Task: estimate the PBEsol result for a 2D slab of diantimony triselenide.
Answer: ionization energy 5.64 eV